Simulation summary

* interstitial H near the interface of SiO2 on relaxed Si0.25Ge0.75(001), 0.4 Å into the Si0.25Ge0.75 from interface 1, bonded to 2 Si at charge +1, bonded to 1 Si at charge -1: r2SCAN (remark: one site in one model; shallow levels aren't counted; its rebonding leaves an atom further out short of a bond) charge state with minimum formation energy at the Si₀.₂₅Ge₀.₇₅ VBM 1 e, q (EF at Si₀.₂₅Ge₀.₇₅ CBM) -1 e